Simulation summary

At the harmonic transition-state theory on optB88-vdW//rev-vdW-DF2 level, NO* dissociation to N* + O* on Al-terminated ZrAl₃(110) (D0₂₃ structure) (remark: the same calculation in rev-vdW-DF2 missed its lab check on barriers) shows a log10 of the forward rate constant in s⁻¹ (200 °C) of 12.2, a log10 of the forward rate constant in s⁻¹ (300 °C) of 12.4, a log10 of the forward rate constant in s⁻¹ (400 °C) of 12.6 and a log10 of the backward rate constant in s⁻¹ (300 °C, per site at unit coverages) of -19.3.
According to harmonic transition-state theory on r2SCAN+rVV10//rev-vdW-DF2, the reaction Ti(CH3)2Cp2* + H* → Ti(CH3)Cp2* + CH4* on Si-terminated TiSi(210) (axes b < c < a) (remark: the same calculation in rev-vdW-DF2 missed its lab check on barriers) has a log10 of the forward rate constant in s⁻¹ (200 °C, per site at unit coverages) of 2.6, a log10 of the forward rate constant in s⁻¹ (300 °C, per site at unit coverages) of 4.5, a log10 of the forward rate constant in s⁻¹ (400 °C, per site at unit coverages) of 5.9 and a log10 of the backward rate constant in s⁻¹ (300 °C, per site at unit coverages) of -3.4.
According to harmonic transition-state theory on r2SCAN+rVV10//rev-vdW-DF2, NH₃(a) + Br(a) → NH₂(a) + HBr(a) on Mo₅Si₃(110) (Si-terminated) (remark: the same calculation in rev-vdW-DF2 missed its lab check on barriers) has a log10 of the forward rate constant in s⁻¹ (200 °C, per site at unit coverages) of -4.3, a log10 of the forward rate constant in s⁻¹ (300 °C, per site at unit coverages) of -1.4, a log10 of the forward rate constant in s⁻¹ (400 °C, per site at unit coverages) of 0.7 and a log10 of the backward rate constant in s⁻¹ (300 °C, per site at unit coverages) of 8.4.
According to harmonic transition-state theory on RPBE//rev-vdW-DF2, the Co(CH₂CHCH₂)(CO)₃* → Co(CH₂CHCH₂)(CO)₂* + CO* step on Si-terminated CoSi₂(111) already holding 5.4 CH₃* per nm² (slab area 1.49 × 10⁻¹⁴ cm² per cell) (remark: the surface itself rearranges; only an estimate, as no saddle converged; may be too fast, as any rise to the separated fragments isn't counted; the reactant is unbound in this method, so this means little) has a log10 of the forward rate constant in s⁻¹ (200 °C) of 0.1, a log10 of the forward rate constant in s⁻¹ (300 °C) of 2.4 and a log10 of the forward rate constant in s⁻¹ (400 °C) of 4.0.
At the harmonic transition-state theory on RPBE//rev-vdW-DF2 level, the surface reaction cyclo[C(CH₃)(SiCl)CHCHCHCH]* → (MeCp)* + SiCl* over Si-terminated ZrSi₂(021), axis setting c < a < b shows a log10 of the forward rate constant in s⁻¹ (200 °C) of 11.2, a log10 of the forward rate constant in s⁻¹ (300 °C) of 11.6, a log10 of the forward rate constant in s⁻¹ (400 °C) of 11.9 and a log10 of the backward rate constant in s⁻¹ (300 °C, per site at unit coverages) of 2.1.
According to harmonic transition-state theory on r2SCAN+rVV10//rev-vdW-DF2, the elementary step SiH₂I₂* → SiH₂I* + I* on the Ni/Si-terminated NiSi(111) surface precovered by 1.9 acac nm⁻² (1.54 nm² cell, acac: acetylacetonate) (remark: the same calculation in rev-vdW-DF2 missed its lab check on clean surfaces' barriers; no saddle was found on the path) has a log10 of the forward rate constant in s⁻¹ (200 °C) of 12.4, a log10 of the forward rate constant in s⁻¹ (300 °C) of 12.6, a log10 of the forward rate constant in s⁻¹ (400 °C) of 12.8 and a log10 of the backward rate constant in s⁻¹ (300 °C, per site at unit coverages) of -1.1.
According to harmonic transition-state theory on rev-vdW-DF2, the reaction Nb(CH3)3Cl2* → Nb(CH2)(CH3)2Cl2* + H* on Si-terminated NbSi2(10-12) precovered with 7.8 Cl per nm² (1.53 nm² cell) (remark: this method missed its lab check on clean surfaces' barriers; the surface itself rearranges; an adsorbed state may be short-lived; the layer has a lower arrangement that the search missed; the layer rearranges into a higher form than its reference, and a lower one may exist; may be too fast, as any rise to the separated fragments isn't counted) has a log10 of the forward rate constant in s⁻¹ (200 °C) of -9.2, a log10 of the forward rate constant in s⁻¹ (300 °C) of -6.3 and a log10 of the forward rate constant in s⁻¹ (400 °C) of -4.2.
According to harmonic transition-state theory on r2SCAN+rVV10//rev-vdW-DF2, Si₃H₈* dissociation to SiH₃SiHSiH₃* + H* over I-precovered (5.9 nm⁻²), Si-terminated C54-TiSi₂(111) (slab area 1.36 × 10⁻¹⁴ cm² per cell) (remark: the same calculation in rev-vdW-DF2 missed its lab check on clean surfaces' barriers; it may split as it lands; the layer has a lower arrangement that the search missed) has a log10 of the forward rate constant in s⁻¹ (200 °C) of -1.4, a log10 of the forward rate constant in s⁻¹ (300 °C) of 0.8 and a log10 of the forward rate constant in s⁻¹ (400 °C) of 2.4.
At the harmonic transition-state theory on r2SCAN+rVV10//rev-vdW-DF2 level, the reaction Ni(CH2CHCH2)(Cp)* → Ni(CH2CCH2)(Cp)* + H* on Ni-terminated δ-Ni2Si(100) (axes b < a < c) precovered with 1.9 CH2CHCH2 per nm² (slab area 1.05 × 10⁻¹⁴ cm² per cell) (remark: the same calculation in rev-vdW-DF2 missed its lab check on clean surfaces' barriers; the layer rearranges into a higher form than its reference, and a lower one may exist; an adsorbate's ring lies on the surface, and has nearly left its metal; close to its periodic image, so may depend on the cell's size; DFT didn't follow the whole path; may be too fast, as any rise to the separated fragments isn't counted) shows a log10 of the forward rate constant in s⁻¹ (200 °C) of 1.6, a log10 of the forward rate constant in s⁻¹ (300 °C) of 3.6 and a log10 of the forward rate constant in s⁻¹ (400 °C) of 5.1.
At the harmonic transition-state theory on RPBE//rev-vdW-DF2 level, Si₂H₆* + F* → SiH₃SiH₂* + HF* on Si-terminated Mo₃Si(110) with a F precoverage of 14.8 per nm² (slab area 1.35 × 10⁻¹⁴ cm² per cell) (remark: the surface itself rearranges; the layer rearranges into a lower form than its reference; it may split as it lands; the layer has a lower arrangement that the search missed; the barrier may be too high, as the path starts above the reactants' lowest state; the layer rearranges into a higher form than its reference, and a lower one may exist; may include a further rebuilding of the surface) shows a log10 of the forward rate constant in s⁻¹ (200 °C, per site at unit coverages) of -18.7, a log10 of the forward rate constant in s⁻¹ (300 °C, per site at unit coverages) of -13.5 and a log10 of the forward rate constant in s⁻¹ (400 °C, per site at unit coverages) of -9.9.
At the harmonic transition-state theory on RPBE//rev-vdW-DF2 level, TiBr₄* dissociation to TiBr₃* + Br* over Al-precovered, Al-terminated Al₃Ti(110) (17.1 adatoms/nm²) (slab area 1.4 × 10⁻¹⁴ cm² per cell) (remark: DFT didn't follow the whole path; may be too fast, as any rise to the separated fragments isn't counted; the reactant is unbound in this method, so this means little) shows a log10 of the forward rate constant in s⁻¹ (200 °C) of 10.5, a log10 of the forward rate constant in s⁻¹ (300 °C) of 10.8 and a log10 of the forward rate constant in s⁻¹ (400 °C) of 11.0.
At the harmonic transition-state theory on optB88-vdW//rev-vdW-DF2 level, decomposition of adsorbed Mo(CH₃)F₅ to adsorbed MoF₅ and adsorbed CH₃ on the Mo(111) surface (remark: the same calculation in rev-vdW-DF2 missed its lab check on barriers; a lower path, on which other bonds change too, may exist; only an estimate, as no saddle converged) shows a log10 of the forward rate constant in s⁻¹ (200 °C) of 0.9, a log10 of the forward rate constant in s⁻¹ (300 °C) of 3.0, a log10 of the forward rate constant in s⁻¹ (400 °C) of 4.4 and a log10 of the backward rate constant in s⁻¹ (300 °C, per site at unit coverages) of -5.1.
At the harmonic transition-state theory on r2SCAN+rVV10//rev-vdW-DF2 level, the reaction RhCp(CO)2* → Rh(cyclo[CCHCHCHCH])(CO)2* + H* on Rh(211) precovered with 1.7 (Cp) per nm² (slab area 1.78 × 10⁻¹⁴ cm² per cell) (remark: the same calculation in rev-vdW-DF2 missed its lab check on clean surfaces' barriers; the layer rearranges into a higher form than its reference, and a lower one may exist; an adsorbate's ring lies on the surface, and has nearly left its metal; the search may have missed a lower arrangement of the layer; the barrier may be too low, as DFT didn't follow the whole path; DFT didn't follow the whole path; the saddle is mainly another motion than the bond's breaking; the slab's lower magnetic state isn't used; may be too fast, as any rise to the separated fragments isn't counted) shows a log10 of the forward rate constant in s⁻¹ (200 °C) of 7.6, a log10 of the forward rate constant in s⁻¹ (300 °C) of 8.7 and a log10 of the forward rate constant in s⁻¹ (400 °C) of 9.4.
According to harmonic transition-state theory on RPBE//rev-vdW-DF2, the reaction Rh(CH2CHCH2)(CO)2* → Rh(CH2CHCH2)(CO)* + CO* on Si-terminated MnP-type RhSi(011) (axes b < a < c) precovered with 7.6 I per nm² (slab area 1.58 × 10⁻¹⁴ cm² per cell) (remark: an adsorbed state may be short-lived; may be too fast, as any rise to the separated fragments isn't counted; the reactant is unbound in this method, so this means little) has a log10 of the forward rate constant in s⁻¹ (200 °C) of 1.3, a log10 of the forward rate constant in s⁻¹ (300 °C) of 3.5 and a log10 of the forward rate constant in s⁻¹ (400 °C) of 5.0.
At the harmonic transition-state theory on r2SCAN+rVV10//rev-vdW-DF2 level, SiH₃CH₃* dissociation into SiH₂CH₃* and H* on the Si-terminated (112) surface of tetragonal MoSi₂ with 5.6 preadsorbed I atoms per nm² (slab area 1.24 × 10⁻¹⁴ cm² per cell) (remark: the same calculation in rev-vdW-DF2 missed its lab check on clean surfaces' barriers; the surface itself rearranges; the barrier may be far too high, as the path may not begin at the reactant's lowest pose; the layer rearranges into a higher form than its reference, and a lower one may exist; the search may have missed a lower arrangement of the layer) shows a log10 of the forward rate constant in s⁻¹ (200 °C) of 2.1, a log10 of the forward rate constant in s⁻¹ (300 °C) of 3.9 and a log10 of the forward rate constant in s⁻¹ (400 °C) of 5.1.
According to harmonic transition-state theory on optB88-vdW//rev-vdW-DF2, the step in which adsorbed Ir(CH₂CHCH₂)₂ and adsorbed O react to give adsorbed Ir(CH₂CHCH₂) and adsorbed CH₂CH(CH₂)O on Ir(100) (remark: the same calculation in rev-vdW-DF2 missed its lab check on barriers; only an estimate, as no saddle converged) has a log10 of the forward rate constant in s⁻¹ (200 °C, per site at unit coverages) of -16.9, a log10 of the forward rate constant in s⁻¹ (300 °C, per site at unit coverages) of -11.4, a log10 of the forward rate constant in s⁻¹ (400 °C, per site at unit coverages) of -7.6 and a log10 of the backward rate constant in s⁻¹ (300 °C, per site at unit coverages) of -9.7.